Calculated properties

## tetragonal In₂S₂Te (space group I4₁md)
DFT (r2SCAN) results
electron effective mass m*: 0.25 m₀

## cubic GaNiTa (space group F4̄3m)
optB88-vdW results
remark: doubtful: the gap is so narrow that the bands may be inverted
electron effective mass m*: 0.22 m₀

## triclinic Cu₂GaInSSe₃ (space group P1)
DFT (r2SCAN) results
electron effective mass m*: 0.07 m₀

## trigonal BaLi₂MgO₈V₂ (space group P3̄)
DFT (PBEsol) results
electron effective mass m*: 4.16 m₀